Simulation summary

With SG4, we obtain for Tl_In (site 2 of 2) in calcium indium titanium oxide CaIn₂TiO₆ [R3, rhombohedral] (1-in-14 replacement) a computed widest gap near the Fermi level of 2.351 eV and a computed gap between filled and empty levels of 2.351 eV.

With HSE03, we obtain for a (101̄0) slab of Ti-Ni compound TiNi₂ [P6₃/mmc, hexagonal] (4.1-Å-thick slab) a computed band gap of 0.00 eV.

With r2SCAN, we obtain for N substituting for C (site 3 of 3) in Ti5RuAlC3 [R3m] (1 in 12) a substitution energy of -2.07 eV.

With r²SCAN+rVV10, we obtain for Mo substituting for S in β-GaS [P63/mmc] (1 in 16) a net spin moment of the cell of 4 μB and a largest spin moment on one atom of 3.025 μB.

Calculations on a (112̄0) slab of Sc-Zn-In compound ScZnIn [P6₃mc, hexagonal] (6.7-Å-thick slab) with HSE06 yield a work function of 4.27 eV.

Calculations on a (110) slab of Ti-Ru-Al compound Ti₂Ru₅Al₃ [P2/m, monoclinic] (11.1-Å-thick slab) with HSE06 yield a work function of 3.72 eV.

With r²SCAN+SOC, we obtain for the (11-20) surface of TiTa2Ru4Al [R-3m] (10.9 Å film) a density of states within about 0.2 eV of the Fermi level of 0.473 states/eV per atom.

With r²SCAN+D4+SOC, we obtain for a (010) slab of Ba-Zn-Ga compound BaZnGa [Pnma, orthorhombic] (7.3-Å-thick slab) a work function of 2.79 eV.

Calculations on the barium strontium zirconium oxide BaSr₅ZrO₈ [Immm, orthorhombic] with PBEsol yield a formation energy of -2.98 eV/atom.

With r²SCAN+rVV10, we obtain for In₂MnTeO₈ [Cmmm, orthorhombic] a largest spin moment on one atom of 2.626 μB.

With r2SCAN, we obtain for a (100) slab of tantalum tungsten titanium carbide Ta₂WTiC₄ [I4̄m2, tetragonal] (6.6-Å-thick slab) a density of states within about 0.2 eV of the Fermi level of 0.424 states/eV per atom.

Calculations on Li₄OBr₂ [Fmmm, orthorhombic] with HSE06 yield a computed band gap of 6.06 eV.